Calculated properties

SOGGA run on Co2WSi3 in P-4m2, (001) plane strained biaxially by +0.8% finished: mean atomic volume = 13 Å3/atom
PBEsol run on CuO2F in C222_1 finished: calculated band gap E_g = 0.0 eV
MACE-MPA-0 (machine-learned potential) run on Fe2B3 in Cmcm finished: ΔH_f = -0.2 eV atom⁻¹
r2SCAN run on HfPd2Te3Se3 in P3m1, in the unit cell of PtPd2Te3Se3 finished: average nearest-neighbour interatomic distance = 2.636 Å, average Hf-site bond length (6 nearest neighbors) = 2.767 Å